DFT results

We ran B2GP-PLYP-D3(BJ)//ωB97X-D3(BJ) on the gas-phase ion-pair formation e⁻ + HfCl(OMe) → Hf(OMe)⁺ + Cl⁻ + e⁻ (remark: not checked against measurements; the spin-orbit correction may lower a closed shell slightly too much) and found that its minimum energy thermochemically required for the reaction at 0 K is 7.81 eV. When the gas-phase dissociative ionization e⁻ + Sb(CF3)3 → Sb(CF3)2 + CF3⁺ + 2 e⁻ is calculated with B2GP-PLYP-D3(BJ)//ωB97X-D3(BJ) (remark: not checked against measurements), the minimum energy thermochemically required for the reaction at 0 K is 11.31 eV. We ran B2GP-PLYP-D3(BJ)//ωB97X-D3(BJ) on dissociative electron attachment to gas-phase SiF₂(OH)₂ yielding F⁻ and SiF(OH)₂ (remark: not checked against measurements) and found that its minimum energy thermochemically required for the reaction at 0 K is 3.63 eV. When the gas-phase dissociative ionization e⁻ + SnF4(OMe2) → SnF3(OMe2) + F⁺ + 2 e⁻ is calculated with r2SCAN-D4//ωB97X-D3(BJ) (remark: not checked against measurements), the minimum energy thermochemically required for the reaction at 0 K is 22.24 eV. When the LaCl₂⁺ + SiH₃⁻ channel in the electron-impact ion-pair dissociation of gas-phase La(SiH₃)Cl₂ is calculated with PBE0-D3(BJ)//ωB97X-D3(BJ) (remark: not checked against measurements), the minimum energy thermochemically required for the reaction at 0 K is 6.94 eV. When dissociative electron attachment to gas-phase TaOCl₂ yielding TaOCl⁻ + Cl is calculated with CCSD(T)//ωB97X-D3(BJ) (remark: not checked against measurements), the minimum energy thermochemically required for the reaction at 0 K is 3.30 eV. We ran B2GP-PLYP-D3(BJ)//ωB97X-D3(BJ) on the gas-phase ion-pair formation e⁻ + SeMe(iPr) → SeMe⁻ + iPr⁺ + e⁻ (remark: not checked against measurements) and found that its minimum energy thermochemically required for the reaction at 0 K is 8.15 eV. When the ionizing collision of an electron with a free WF molecule yielding W + F⁺ + 2e is calculated with ωB97M-V//ωB97X-D3(BJ) (remark: not checked against measurements; a ground state's spin is unsure), the minimum energy thermochemically required for the reaction at 0 K is 22.89 eV.